Computed values

Formula & Symmetry & System & Theory & Remark & Result \\
\hline
Sr$_2$Zn$_2$O$_2$SeS & P3m1 & substitutional Pr on the Sr site, Wyckoff position 1a (0, 0, 0) & r2SCAN with HSE06 band edges & 4f levels left out & transition level above valence band (+1/0) 3.06 eV; transition level below conduction band (+1/0) 0.03 eV \\
Cu$_2$Al$_2$SeS$_3$ & C2 & interstitial H atom & r2SCAN with HSE06 band edges & further charges may be stable & transition level above valence band (+1/-1) 1.18 eV; transition level below conduction band (+1/-1) 1.67 eV \\
m-HfO$_2$ & - & Al–Al complex (Al$_{Hf}$–Al$_{Hf}$) & r2SCAN & - & transition level above valence band (0/-2) 0.94 eV \\
CsAgHfTe$_3$ & P2$_1$/m & substitutional Co on the Hf site & r2SCAN+rVV10 with HSE06 band edges & further charges may be stable & transition level above valence band (0/-1) 0.21 eV; transition level below conduction band (0/-1) 0.56 eV; transition level above valence band (-1/-2) 0.53 eV; transition level below conduction band (-1/-2) 0.24 eV \\
ZnIn$_2$Te$_3$Se & P1 & In-on-Zn antisite defect & HSE06 & - & transition level above valence band (+1/0) 1.63 eV; transition level below conduction band (+1/0) 0.02 eV \\
alpha-BaZn2As2 & Pnma & Zn vacancy, site 4c at 0.1 0.25 0.05 & HSE06 & - & transition level above valence band (0/-1) 0.00 eV; transition level below conduction band (0/-1) 0.78 eV; transition level above valence band (-1/-2) 0.04 eV; transition level below conduction band (-1/-2) 0.74 eV \\
Pb$_2$Ti$_3$O$_8$ & C2/m & missing Pb atom & HSE06 & - & transition level above valence band (+3/+2) 0.04 eV; transition level below conduction band (+3/+2) 2.78 eV; transition level above valence band (+2/-2) 0.30 eV; transition level below conduction band (+2/-2) 2.52 eV \\
Cd$_4$BeSe$_5$ & I$\bar{4}$ & Se-on-Cd antisite defect & HSE06 & - & transition level above valence band (+2/+1) 0.15 eV; transition level below conduction band (+2/+1) 1.82 eV; transition level above valence band (+1/0) 0.43 eV; transition level below conduction band (+1/0) 1.54 eV; transition level above valence band (0/-2) 1.71 eV; transition level below conduction band (0/-2) 0.26 eV \\